We ran PET-OMAD-S (machine-learned potential) on Sn2SiGe3 in Cm and found that its volume is 26 Å³ per atom.